At the hybrid DFT (HSE06) level, a Ga dangling bond (backed by three N) with added Cl near the interface of SiO2 on the polar faces of GaN (in the GaN, 0.7 Å away from interface 1 with SiO2, gallium face (0001)) (remark: one site in one model; shallow levels aren't counted; a lower structure may be missing; the passivant also bonds to other atoms; the passivant doesn't stay bonded at the defect; the defect moves or rebonds away from this site) shows a stable charge state at the VBM of GaN of 2 e and a thermodynamically stable charge state at E_F = E_CBM in GaN of 0.00 e.